Simulation summary

r2SCAN+rVV10 gives single vanadium adatom on suspended monolayer SnS$_2$ (1T polytype) without defects (adatom at its binding site) (remark: the spin state depends on the k-mesh) a μ_V (Hirshfeld) of 2.04 Bohr magnetons and a total spin magnetic moment of 3 Bohr magnetons.

r2SCAN+rVV10 gives single V atom on S-deficient freestanding monolayer 1T-HfS$_2$, one S atom removed from the top surface (adsorbed from below) (remark: the spin state depends on the k-mesh) a μ_V (Hirshfeld) of 0.83 Bohr magnetons and a total spin magnetic moment of 1 Bohr magnetons.